Computed values

Task: estimate the RPBE result for B at the Σ19 (331)[1-10] symmetric tilt grain boundary in fcc Cu (one solute atom per 1.11 nm²) (remark: only its sign in r2SCAN was checked against measurements).
Answer: free-surface minus interface segregation energy per solute atom (Rice-Wang, negative = embrittling), with the most stable site on either fracture surface 0.88 eV

Q: What does HSE06 ΔSCF on r2SCAN geometries give for a Ga atom (with a share of the trapped electrons; neighbours O at 1.91, 1.98 and 1.98 Å; nearest metal Ga at 2.54 Å; 1.79 Å from the defect) at an O vacancy holding one H (charge -1; as H on metal; the missing O was bonded to 1 In and 2 Ga; nearest metals Ga at 1.7 Å, Ga at 1.8 Å, In at 2.4 Å, Zn at 2.8 Å and Zn at 3.2 Å) in amorphous InGaZnO4 (remark: not checked against measurements; a learned potential made the glass; metals trap two of the electrons, and in HSE06 such forms are almost never as stable as charge +1; without the cell's charged background, about 0.2 eV higher per unit of positive charge)?
A: The Ga 2p core-level binding energy shift relative to the Ga average in the defect-free film is -0.36 eV.

Task: estimate the ωB97M-V with measured sublimation enthalpies result for the reaction Ru(dmbd)(CO)3(g) + 5/4 CH3OH(g) → Ru(s) + 5/4 dmbd(g) + 3/2 CO2(g) + 5/4 HCHO(g) (dmbd: 2,3-dimethylbutadiene) (remark: this method missed its lab check).
Answer: enthalpy change of the reaction at 298 K 0.02 eV

Q: What does r2SCAN+rVV10 give for a Re dopant on a Mg site (ReMg) in magnesium zinc selenide MgZnSe2 (P-4m2) (chemically ordered alloy) (remark: the spin is unsure)?
A: The unpaired-spin count for q = +3 is 2, the unpaired-spin count for q = +2 is 1, the unpaired-spin count for q = +1 is 0.0, the unpaired-spin count for q = 0 is 1, the on-site magnetic moment of Re in the +3 charge state, integrated over the PAW sphere is 1.41 μ_B and the on-site magnetic moment of Re in the +2 charge state, integrated over the PAW sphere is 0.75 μ_B.

Q: What does HSE06-D3(BJ) on r2SCAN+rVV10 geometries give for single H2S molecule + free-standing graphene with a 6-atom, single-hexagon pore (remark: r2SCAN+rVV10 missed its lab check on the few such cases measured; one such state, which may not be the lowest)?
A: The ΔE_diss for dissociative adsorption, negative if exothermic from the free gas is -9.72 eV.

Task: estimate the ωB97M-V/SMD//B3LYP-D4 result for HF attack on an In(OH)2(H2O)-PH2 cluster representing InP with In–P bond rupture in aqueous medium (pathway with the entering group first bound to the metal, at 1 M etchant with 6 more explicit waters) (remark: this method missed its lab check; no saddle was found, so a constrained structure stands in for it; includes the metal's uptake of water; the metal may hold too few waters).
Answer: ΔG(separated reactants → In-P cleavage TS3) at 25 °C -11.2 kJ/mol

Task: estimate the HSE06-D3(BJ)//r2SCAN+rVV10 result for the etch step Br2(g) → Br (on a further Ge and a further Ge) + Br (on a further H), with the surface's Ge-Ge and Ge-H parted, which frees HBr (the first reaction of Br2 near the Ge-Ge back bond of (*Ge)(*GeH)2GeH) on Ge(110), with one H on each top Ge atom (1.36 nm² cell) (remark: its k-points omit Γ, so the gap may be too wide).
Answer: theoretical initial thin-slab band gap including surface states 2.47 eV, highest occupied level of the slab relative to the vacuum level before reaction -5.15 eV, E_LUMO − E_vac of the slab before reaction -2.68 eV, theoretical HOMO–LUMO gap of the thin slab at the transition state, including surface states 1.72 eV and theoretical Eg of the thin slab with adsorbed products, surface states included 2.15 eV

Task: estimate the DFT-HSE06 result for the Ta-Cl pair (TaZr–ClO) in m-ZrO2 (charge +1, spin 1/2, on the O site with 3 Zr at a mean 2.09 Å, about C1 symmetry, nucleus: Zr with 7 O at 2.05 to 2.26 Å, 3.49 Å from the atom with the most spin) (remark: not checked against measurements).
Answer: ⁹¹Zr quadrupole coupling constant CQ -22.1 MHz and EFG asymmetry (Vxx − Vyy)/Vzz 0.49

Task: estimate the HSE06 on r2SCAN geometries result for an O atom (neighbours In at 2.07 Å (which has 5 O), In at 2.12 Å (6 O), In at 2.13 Å (6 O); 2.69 Å from the defect) at interstitial H (charge -1; as H on metal; nearest metals In at 1.8 Å, Ga at 2.3 Å, In at 2.9 Å, In at 2.9 Å and In at 3.7 Å) in non-crystalline In–Ga–Zn oxide with [In]:[Ga]:[Zn] = 10:1:1 (remark: such values missed their lab check; a learned potential made the glass; usually not the lowest form at this charge; the sign means little, as η is near 1).
Answer: ¹⁷O QCC (C_Q) 3.77 MHz and electric-field-gradient (EFG) asymmetry η 0.99

Q: What does rev-vdW-DF2 give for Rh(EtCp)(cod) adsorbed on Rh(211) precovered with 7.3 CO per nm² (1.78 nm² cell, cod: 1,5-cyclooctadiene)?
A: The net QTAIM charge on the adsorbate is 0.71 e, the ΔΦ_ads is -1.48 eV and the wavenumber of the stiffest harmonic adsorbate mode is 3121 1/cm.

Q: What does rev-vdW-DF2 give for an ordered monolayer of the sulfonic acid C8H18O3S (R-SO3H → RSO3* + ½ H2, R = octyl) on bare TiN(100) surface (molecular coverage 3.2 nm⁻², 2 per periodic cell) (remark: this kind of calculation missed its lab check; such changes were mostly too negative)?
A: The work function change upon coating is 0.41 eV.

Task: estimate the rev-vdW-DF2//r2SCAN+rVV10 result for the reaction O-Co(iPr-amd)* + N2H4 → O-Co(NHNH2)* + HiPr-amd (co-reactant's ligand exchange; following O-H* + Co(iPr-amd)2 → O-Co(iPr-amd)* + HiPr-amd; the grafted Co is bonded to one O and one OH of the surface; iPr-amd = N,N'-diisopropylacetamidinato) on alpha-cristobalite SiO2 (101) surface, single silanol coverage 4.9 /nm² (surface supercell of 1.63 nm²) (remark: r2SCAN+rVV10 missed its lab check on barriers; the reference surface isn't in its lowest form; the reference surface relaxed to a lower form).
Answer: forward reaction barrier from the adsorbed state 0.32 eV, relative energy of the transition state (zero = separated reactants) -0.93 eV, barrier for the back reaction of the adsorbed products 0.28 eV and overall energy barrier including desorption (largest rise from any state to a later one) 1.61 eV

Q: What does rev-vdW-DF2 give for the band of the O-H stretch of hydrogen-bonded OH bonded to two Al (the lower in wavenumber of 2 such; one mode per cell) at the reacting site before the step O-H* + O-HfCl3* → (O)2HfCl2* + HCl (earlier: HfCl4 binds at O-H and loses Cl as HCl) on hydroxyl-terminated α-Al2O3(0001) (15.3 μ-OH/nm²) (simulation cell of 1.4 nm²) (remark: not checked against measurements)?
A: The infrared band strength per cell for out-of-plane polarisation is 8.1 km/mol.

Task: estimate the DFT-r2SCAN result for an Hf atom inserted into amorphous Ta4N (geometry-optimized from the largest cavities, site average) (remark: a learned potential made the glass).
Answer: q_Bader(Hf) at the energy minimum 1.00 e, atoms-in-molecules (AIM) volume of Hf at its stable site 14.5 Å³, magnetic moment of Hf at rest (not at a saddle point) 0 μ_B and nearest-neighbor distance of Hf in the relaxed structure 2.31 angstrom

Task: estimate the PBE0-D3(BJ)//ωB97X-D3(BJ) result for the gas-phase DI process e⁻ + Nb(CF3)Cl4 → 2e⁻ + NbCl4⁺ + CF3 (remark: not checked against measurements).
Answer: thermochemical threshold Eth(0 K) 9.11 eV

Task: estimate the RPBE on rescaled r2SCAN geometries result for an isolated 0.87 nm thick (111) slab of titanium silicide TiSi2 (Fddd) (cell setting a shortest and c longest, 14 layers thick, Si termination top and bottom with the cut 0.28 Å above the next Si layer, ordered adsorbed F at 4.4 nm⁻² on the top side only) (remark: this method missed its lab check on elements' work functions).
Answer: electron work function W, mean of the top and bottom sides 5.00 eV

Task: estimate the rev-vdW-DF2 result for an ordered monolayer of the thiol C11H24OS (R-SH → RS* + ½ H2, R = 11-hydroxyundecyl) on bare NiAl(110) surface (molecular coverage 4.33 nm⁻², 1 per periodic cell).
Answer: no. of gauche bonds in tails 0 per cell, average number of bonds formed with the substrate 2 per molecule, S(molecule)–Ni(surface) bond length 2.27 angstrom and S(molecule)–Al(surface) bond length 2.36 angstrom

Q: What does r2SCAN on HSE06 geometries give for a Mn dopant on an Al site (MnAl) in wurtzite AlN (P6_3mc) (charge +2, spin 1, about C3v symmetry, nucleus: N with 4 Al at 1.87 to 1.90 Å, 3.66 Å from the atom with the most spin, mean of 6 alike)?
A: The ¹⁴N nuclear quadrupole coupling constant is 0.08 MHz and the spin density integrated over the atom's Voronoi cell is 0.003 electrons.

Task: estimate the r2SCAN+rVV10//rev-vdW-DF2 result for MoO2 on Mo(111) (A = 1.2 nm²) (remark: not checked against measurements).
Answer: average adsorption energy per adsorbate at a coverage of 8.3 nm⁻² (negative if bound) -6.57 eV, average adsorption energy per adsorbate at a coverage of 10.0 nm⁻² (negative if bound) -6.32 eV, average adsorption energy per adsorbate at a coverage of 10.8 nm⁻² (negative if bound) -6.18 eV and average adsorption energy per adsorbate at a coverage of 11.6 nm⁻² (negative if bound) -5.90 eV

Q: What does RPBE on r2SCAN geometries give for Ir migration by the interstitial mechanism in RhSi (Pnma) (axes b < a < c) (remark: not checked against measurements)?
A: The Em along [010] is 1.22 eV, the barrier to long-range 3D migration is 2.18 eV, the formation energy of the highest transition state for Ir migration, referenced to bulk Ir is 3.88 eV, the true interstitial energy above the ground-state configuration on a host lattice site is 0.24 eV and the migration barrier for purely interstitial diffusion, without occupying a host lattice site is 1.73 eV.

Task: estimate the rev-vdW-DF2 result for solid FePb2(hfac)6 (molecular crystal, P-1, 1 formula unit per primitive cell, disordered crystal approximated by an ordered cell) (remark: this method missed its lab check on differences between like compounds; probably too high, as the crystal has no thermal expansion or disorder; a very soft mode may overstate the entropy and pressure).
Answer: molar sublimation entropy Δ_subS_m(298 K, 1 bar) 351 J/(mol K)

Q: What does DFT-r2SCAN give for the N-F pair (NO–FO) in rhombohedral LaAlO3 (R-3c) (defect charge of 0) (remark: such values missed their lab check)?
A: The O 1s EB(defective) − EB(pristine) in the initial-state picture for an atom 2.3 Å from the defect centre is 0.00 eV, the O 1s EB(defective) − EB(pristine) in the initial-state picture for an atom 2.9 Å from the defect centre is 0.01 eV, the O 1s EB(defective) − EB(pristine) in the initial-state picture for an atom 3.0 Å from the defect centre is 0.12 eV, the O 1s EB(defective) − EB(pristine) in the initial-state picture for an atom 3.4 Å from the defect centre is 0.06 eV, the O 1s EB(defective) − EB(pristine) in the initial-state picture for an atom 3.7 Å from the defect centre is 0.07 eV and the O 1s EB(defective) − EB(pristine) in the initial-state picture for an atom 3.9 Å from the defect centre is 0.06 eV.

Q: What does TASK on r2SCAN geometries give for InAlP2 (P-4m2) with Si on 3.12% of the P sites (6.8×10²⁰ cm⁻³) (ordered alloy, periodic array of neutral dopants, at the undoped r2SCAN lattice, no spin-orbit coupling) (remark: not checked against measurements; its carriers are neither clearly free nor bound)?
A: The separation above the conduction band edge of the valley at 0.21 of the way from Γ to Z, undoped host is 0.108 eV, the doped-minus-undoped energy of the conduction valley at 0.21 of the way from Γ to Z relative to the conduction band edge is 0.002 eV, the separation of the R conduction valley above the conduction band edge in the pristine host is 0.103 eV and the change in the R-point conduction valley energy measured from the band edge due to doping is 0.011 eV.

Task: estimate the RPBE result for the vacancy-O pair (v(Si)–O(i)) in nickel silicide Ni2Si (Pnma) (remark: not checked against measurements).
Answer: ΔEf relative to the most stable O site (Ni-rich limit set by E_f = 0 for a native defect) 0.00 eV, ΔEf relative to the most stable O site (Si-rich limit set by E_f = 0 for a native defect) 2.71 eV and relative formation energy of O (most stable site = 0) at chemical potentials midway between the two limits 1.17 eV

Task: estimate the ωB97X-D3(BJ) result for the reactant complex of the gas-phase addition Mo((CH3)3CN)2Cl2 + BH3 → MoH(BH2NC(CH3)3)((CH3)3CN)Cl2 (singlet).
Answer: ΔS(298 K, 1 bar) relative to separated reactants -141.7 J/(mol K), additional inter-reactant Mo–B bond distance 2.61 angstrom, order of the additional molybdenum-boron bond between the two reacting species from Mayer analysis 0.17, additional inter-reactant Cl–B bond distance 1.91 angstrom, order of the additional chlorine-boron bond between the two reacting species from Mayer analysis 0.78 and net charge of the first reactant fragment from Hirshfeld population analysis 0.22 e

Task: estimate the RPBE result for In (I4/mmm) (body-centred tetragonal structure, in shear on (011) along [100], other stresses relaxed) (remark: the same calculation in r2SCAN missed its lab check; in r2SCAN the structure is unstable, or nearly so, even before it's strained; so low a stress is rough, and there may be a later peak; the functionals may not fail in the same way; earlier instabilities weren't tested).
Answer: ideal shear strength (ISS) taken as the first peak in true stress 0.46 GPa

Q: What does DFT-HSE06 give for an O vacancy near the interface of HfO2/SiO2 on Si(110) (0.9 Å into the amorphous HfO2 from interface 2, the first interface of SiO2 with HfO2, total charge +1, reaction: H in the O vacancy → the vacancy + H on a nearby anion) (remark: one path at one site in one model; the products have a lower arrangement; not checked against measurements)?
A: The ETS − EFS is 1.37 eV and the reaction energy, ΔE is 1.76 eV.

Q: What does DFT-r2SCAN give for an Rh atom inserted into amorphous ZnSnO3 (q = -1 e, Fermi level in mid-gap, arithmetic mean over the global-minimum sites of the cells) (remark: not checked against measurements; a learned potential made the glass; charge or spin leaves the guest in some cells)?
A: The incorporation energy with respect to bulk Rh is 2.60 eV and the solution energy relative to an isolated Rh atom is -2.81 eV.

Task: estimate the RPBE at r2SCAN's lattice result for an O dopant on a C site (OC) in 4H-SiC (4H polytype, charge +1, Cs symmetry, atom: the defect's O, with 3 Si as neighbours).
Answer: ωE (stiffest axis, all other atoms clamped) 430 1/cm

Task: estimate the DD-r2SCAN result for Rh on Sn's site in rutile SnO2 (P42/mnm) (in its lowest form at each charge) (remark: the supercell may bias an open shell's anisotropy; not checked against measurements).
Answer: lowest principal value of the elastic dipole tensor for q = +1, EF = E_VBM (positive = expansive) -10.4 eV, second-largest principal value of the elastic dipole tensor Pij at q = +1 with the Fermi level at the valence band edge (positive sign for expansion) -7.3 eV and P_max(q = +1, EF = E_VBM), largest eigenvalue of the elastic dipole tensor (positive = expansion) -6.4 eV

Task: estimate the DFT-PBEsol result for the band of the symmetric N-C stretch of CH2 bonded to C and N (mixed with the C-C stretch of CH3 bonded to C; rock of CH3 bonded to C; the higher in wavenumber of 2 such; one mode per cell) at the reacting site after the step Si-H* + Hf(NEt2)4 → Si-Hf(NEt2)3* + HNEt2 on Si(100)-(2×1):H with one H bonded to each Si of every dimer (simulation cell of 1.2 nm²) (remark: the product may have lower forms).
Answer: mean length of the bonds involved in the stretch 1.457 angstrom

Q: What does PBEsol on r2SCAN geometries give for one impact of a neutral 50 eV Kr atom on Cl/Si0.5Ge0.5(100)-(2×1) at a coverage of 1 Cl per dimer atom (normal incidence, impact parameter 0.53 Å to Cl (2.0 Å above the top) and 1.22 Å to Ge (at the top), slab at 0 K) (remark: not checked against measurements; the slab is thin for this impact; a longer run might end differently; one trajectory, not a mean)?
A: The energy of the relaxed post-impact slab and all outgoing species at rest, relative to the initial slab plus the isolated projectile is 4.26 eV.